Calculated properties

DFT (r2SCAN) gives Ru7In3 (C2/m) an avg. 1NN shell distance (In site) of 2.874 Å.